[RPBE] Al_Ni at the Σ3 (111)[1-10] STGB in CsCl-type NiAl, interface area per antisite atom A = 0.57 nm² (remark: not checked against measurements): impurity segregation energy at the most favourable site with respect to a substitutional lattice site in bulk NiAl (negative = exothermic) = -0.69 eV
[r2SCAN] Ti substituting for Ni at the coincidence interface of NiAl(110) with O-terminated α-quartz SiO2(0001), substituting for Ni 1.4 Å from the interface plane, one solute atom per 1.74 nm², matched at 15:8 surface cells, rotated by 30°, SiO2 strained by 2.9% and 0.8% (remark: not checked against measurements; an idealized interface, with no sites tried inside the SiO2; the partner has distorted): solute binding energy relative to a substitutional site in bulk NiAl, negative if bound = -2.99 eV
[r2SCAN] atom of aluminum replacing nickel at the coincidence interface joining the (110) face of NiAl to the (0001) face of ruthenium, substituting on the most open Ni site, one antisite atom per 0.93 nm², matched at 8:15 surface cells, rotated by 30°, Ru strained by -0.2% and -2.2% (remark: not checked against measurements; an idealized interface, with no sites tried inside the Ru): solute binding energy relative to a substitutional site in bulk NiAl, negative if bound = -1.43 eV
[r2SCAN] S substituting for Ni at the coincidence interface of NiAl(110) with bcc Ta(110), one solute atom per 0.70 nm², matched at 2:3 surface cells, rotated by 0°, Ta strained by 0.1% and 0.1% (remark: not checked against measurements; an idealized interface, with no sites tried inside the Ta; the solute relaxes over 1 Å off that site): impurity segregation energy at the most favourable site with respect to a substitutional lattice site in bulk NiAl (negative = exothermic) = -2.48 eV